Simulation summary

bare Cu(111) slab, one impact of a neutral 50 eV Ar atom, incidence: normal, impact parameters: 1.39 Å and 1.43 Å (two first-layer Cu atoms), slab temperature: 0 K, depth origin: topmost host atom, positive downward
functional: r2SCAN molecular dynamics
remark: one trajectory, not a mean
potential energy change at 204.4 fs: 18.10 eV
potential energy change at 665.7 fs: 10.05 eV

α-cristobalite SiO2(101) with a surface chlorine density of 4.9 nm⁻², etch step (*O)SiCl3 + HF(g) → *OH + SiCl3F(g) (HF breaking the last Si-O back bond; once the site has reacted with 2 HCl), cell area 1.63 nm²
functional: HSE06-D3(BJ)//r2SCAN+rVV10
remark: not checked against measurements
initial-state adsorption energy Ead (negative for binding): -0.23 eV
ΔE_rxn with reactants and products at infinite separation: 0.11 eV
ΔE on going from isolated reactants to isolated products at the preferred site among those tested: 0.01 eV
ΔE_rxn from isolated reactants to adsorbed products (before desorption): -0.34 eV
desorption energy E_des of the volatile product: 0.45 eV

RhCl(PF3)2 on O/Rh(111) at an O precoverage of 5.1 atoms/nm², supercell area of 1.57 nm²
functional: optB88-vdW//rev-vdW-DF2
remark: the same calculation in rev-vdW-DF2 missed its lab check on clean surfaces
binding energy to the surface (negative if bound): -2.77 eV

In-P bond breaking by H2O in the water-solvated In(OH)2(H2O)-PH2 cluster model of InP, no further explicit solvent waters, etchant at 1 M, hydrolysis pathway
functional: DLPNO-CCSD(T)/CBS//B3LYP-D4 plus ωB97M-V/SMD solvation
remark: this method missed its lab check; the change with temperature is unreliable; the metal has fewer neighbors than in many solids, so may react far more easily than its film; the metal may hold too few waters; ωB97M-V's barriers on metals are below measured ones
log10 of the Eyring rate constant per bond (s⁻¹) in pure water at 80 °C: -4.8
log10 of the Eyring rate constant per bond (s⁻¹) in pure water at 160 °C: -2.5

amorphous Al2O3 on amorphous In3GaZn2O8, O atom (bonded to 3 Al at 1.77 to 1.88 Å; 2.4 Å from the defect's centre; 2.7 Å into the amorphous Al2O3 from the interface) at an O vacancy (charge +2; 3.3 Å into the amorphous Al2O3 from the interface) in a stack
functional: r2SCAN ΔSCF on HSE06 geometries
remark: atoms' shifts narrowly missed their lab check; one small model of the interface; includes a wider rearrangement of the stack
O 1s binding energy shift relative to the average inside the defect-free amorphous Al2O3: 1.20 eV

Zn2SnO4 (P4122):W_Sn 25%, 3.1×10²¹ cm⁻³, without spin-orbit coupling, periodic arrangement of neutral dopant atoms, undoped bulk r2SCAN cell dimensions
functional: LAK on r2SCAN geometries
remark: not checked against measurements; dopant states pin the Fermi level, so the carrier count is an estimate
net magnetic moment per dopant: 1.99 μB
W local moment: 1.56 μB
magnetic moment on the neighbours of W: 0.08 μB

Pb_1 on W(100)
functional: transition-state theory on r2SCAN+rVV10
remark: this method missed its lab check on barriers; the program warned about an electronic state; the slab's magnetism may be an artefact; the prefactor is assumed, and may be tenfold off
exchange frequency per pathway with a surface atom at 25 °C: 1.6e-18 s⁻¹
exchange frequency per pathway with a surface atom at 100 °C: 2e-12 s⁻¹
exchange frequency per pathway with a surface atom at 250 °C: 1.7e-05 s⁻¹
exchange frequency per pathway with a surface atom at 400 °C: 0.12 s⁻¹

tetragonal IrO2 (P4_2/mnm), Sc diffusion via vacancies, Ir-site substitutional–vacancy pair, vacancy also on the Ir site
functional: RPBE on r2SCAN geometries
remark: not checked against measurements; activation energies built on it missed their lab check
Em along [110]: 4.02 eV
upper bound on the migration barrier within the (001) plane: 4.13 eV
upper-bound activation energy for migration in three dimensions: 4.38 eV
highest saddle-point energy for solute jumps, relative to the most stable solute–vacancy pair: 2.08 eV

amorphous Ga-Zn-O with Ga:Zn = 1:5, Ga atom (bonded to 4 O; 3.25 Å from the defect) at interstitial H (charge -1; as H on metal; nearest metals Zn at 1.6 Å, Zn at 1.7 Å, Zn at 2.8 Å, Zn at 3.1 Å and Zn at 3.2 Å)
functional: HSE06 on r2SCAN geometries
remark: such values missed their lab check; a learned potential made the glass; usually not the lowest form at this charge; includes a lasting rearrangement of the glass
C_Q(⁷¹Ga): -14.2 MHz

amorphous 3:1:1 indium-gallium-zinc oxide, O atom (bonded to 3 In and 1 Ga at 1.83 to 2.29 Å), quenched sample no. 8, free of defects
functional: r2SCAN with semicore states
remark: such values missed their lab check; a learned potential made the glass
C_Q(¹⁷O): 2.27 MHz

bixbyite In2O3, Ga–vacancy defect pair (Ga_In–V_In), In sites with 6 O ligands, mean bond length 2.19 Å, and 6 O ligands, mean bond length 2.19 Å, net spin moment 1 μB when the charge is 0 and 0 μB when it is -1
functional: HISS
remark: the host also self-traps holes; such values missed their lab check
Eem for hole capture at q = -1 (vertical, if radiative): 1.09 eV

single Al adatom on monolayer h-BN under 3% of biaxial tension
functional: rev-vdW-DF2
remark: the same calculation in r2SCAN+rVV10 missed its lab check on barriers
minimum activation energy for surface diffusion by hopping: 0.062 eV

amorphous In-Ga-Zn oxide (In:Ga:Zn = 3:2:1), O atom (bonded to 2 In, 1 Ga and 1 Zn; 3.77 Å from the defect) at an O vacancy holding two H (charge +2; as one H on metal and a hydroxyl; the missing O was bonded to 2 In and 1 Ga; nearest metals In at 2.0 Å, In at 2.1 Å, Ga at 2.8 Å, Ga at 3.0 Å and Ga at 3.4 Å)
functional: LAK on r2SCAN geometries
remark: such values missed their lab check; a learned potential made the glass
C_Q(¹⁷O): -2.34 MHz

amorphous In-Zn-O with In:Zn = 5:1, O atom (bonded to 4 In; 3.87 Å from the defect) at interstitial H (charge +1; as a hydroxyl; nearest metals Zn at 2.4 Å, In at 2.6 Å, In at 2.7 Å, In at 3.0 Å and In at 3.1 Å)
functional: DFT (r2SCAN)
remark: not checked against measurements; a learned potential made the glass; without the cell's charged background, about 0.2 eV higher per unit of positive charge; with the core hole its sign may differ
O 1s XPS binding energy shift (initial-state approximation) referenced to the mean of all O sites in the defect-free film: -0.20 eV
change in the atom's initial-state O 1s binding energy on introducing the defect: 0.11 eV

BaZrO3 perovskite with 1 Ca on Zr sites and 1 oxygen vacancy per 8 f.u., unstressed, most stable arrangement identified, Pm space group
functional: r2SCAN+rVV10
remark: not checked against measurements
maximum O displacement from the ideal position: 0.40 Å

w-AlN, W substituting for Al (W_Al), charge +2, spin 1/2, about Cs symmetry, nucleus: Al with 4 N at 1.85 to 1.99 Å, 3.05 Å from the atom with the most spin, mean of 2 alike
functional: hybrid DFT (HSE06)
²⁷Al CQ: 12.1 MHz
EFG asymmetry parameter η: 0.39
net spin within the atom's Voronoi cell: 0.003 electrons
s-orbital spin population in the atom's PAW sphere: 0.001 electrons
p contribution to the site's PAW-sphere spin magnetisation: 0.001 electrons

Ru (P6_3/mmc), ordered alloy with V on 1 of 16 Ru sites, charge-neutral Ru15V cell with P-6m2 symmetry, under [0001] uniaxial tensile stress, remaining stresses zero
functional: DFT (r2SCAN)
transverse strain perpendicular to the loading direction and to [2-1-10] at 1% tensile strain: -0.2 %
transverse strain perpendicular to the loading direction and to [2-1-10] at 2.5% tensile strain: -0.5 %
transverse strain perpendicular to the loading direction and to [2-1-10] at 5% tensile strain: -1.0 %
transverse strain perpendicular to the loading direction and to [2-1-10] at 7.5% tensile strain: -1.4 %
transverse strain perpendicular to the loading direction and to [2-1-10] at 8.8% tensile strain: -1.6 %
transverse strain perpendicular to the loading direction and to [2-1-10] at 10% tensile strain: -1.7 %

diffusion of Ti along the boundary of a Σ7 (321)[-111] symmetric tilt bicrystal of fcc Ir
functional: DFT-PBEsol
remark: the same calculation in r2SCAN missed its lab check
Ti–V pair migration energy along [-111] (Ir sites): 1.64 eV
Ti–V pair migration energy along [1-45] (Ir sites): 1.78 eV

cubic PtAl2 (Fm-3m), C at an interstitial site (C_i), other low-energy geometry: C_Pt with the ejected host Pt off-lattice, C–Al coordination number 6, C offset 0.60 Å from the nearest ideal Pt site
functional: DFT (r2SCAN)
remark: not checked against measurements; the lowest interstitial has a host atom off its site, which may take a high barrier to reach
energy relative to r2SCAN's most stable site (C next to 5 Al, host Pt displaced off the lattice sites), without zero-point energy: 0.01 eV

zinc-blende ZnS (F-43m), Sn migration by the vacancy mechanism, path: the lowest for long-range travel, on Zn's site, paired with a vacancy of Zn, charge 0
functional: DFT-PBEsol
remark: a rival form or path lies close; not checked against measurements
lowest eigenvalue of the saddle-point elastic dipole tensor relative to the orientation-averaged ground state (positive for lattice expansion): -1.5 eV
second-largest eigenvalue of the migration dipole tensor P_sad − ⟨Pgs⟩, ground state averaged over its orientations, positive sign for dilation: 2.7 eV
maximum eigenvalue of the elastic dipole difference P_saddle − ⟨Pgs⟩, with ⟨ ⟩ the average over orientations (positive = expansive): 4.3 eV

monoclinic ZrO2 (P2_1/c), F–Ti defect pair (F_O–Ti_Zr), charge -1, spin 1, on the O site with 3 Zr at a mean 2.09 Å, about C1 symmetry, nucleus: O with 3 Zr at 2.12 to 2.20 Å and 1 Ti at 2.24 Å, 2.24 Å from the atom with the most spin
functional: DD-PBE0 on HSE06 geometries
isotropic hyperfine parameter a for ¹⁷O: 2.17 MHz
¹⁷O dipolar hyperfine coupling T (A∥ = a_iso + 2T): -0.82 MHz
¹⁷O CQ: -0.73 MHz
net spin within the atom's Voronoi cell: 0.034 electrons

aqueous Al-N scission with OH⁻ as the etching species (Al(OH)F(H2O)-NHAl(OH)2(H2O) cluster for AlN), explicit solvation by 3 extra waters, 1 molar etchant, hydrolytic mechanism
functional: PBE0-D3(BJ)/SMD//B3LYP-D4
remark: this method missed its lab check; the change with temperature is unreliable; the metal has fewer neighbors than in many solids, so may react far more easily than its film; the metal may hold too few waters; ωB97M-V's barriers on metals are below measured ones; forms with a further bridge, which can be much lower, were left out
decadic logarithm of the Eyring–Polanyi rate per bond in s⁻¹ at 80 °C with etchant at 1 mol dm⁻³: 5.5

dissociative electron attachment to Pd(NH2)(acetylacetonate) in the gas phase, giving Pd(NH2)⁻ + the neutral acetylacetonyl radical, acac: acetylacetonato
functional: r2SCAN-D4//ωB97X-D3(BJ)
remark: not checked against measurements
reaction threshold energy from thermochemistry at 0 K: 1.96 eV

yttrium-doped wurtzite Al0.67Sc0.33N (16.7% of cation sites), ε = -3% (biaxial), (0001) film, Al24Sc16Y8N48 SQS supercell, collective wurtzite-to-wurtzite inversion via the layered-hexagonal geometry
functional: DFT (LDA)
remark: the same calculation in r2SCAN+rVV10 missed its lab check; real films switch at far lower fields
intrinsic Ec from the steepest slope of the path (forward): 42.0 MV/cm
intrinsic Ec from the steepest slope of the path (backward): 41.4 MV/cm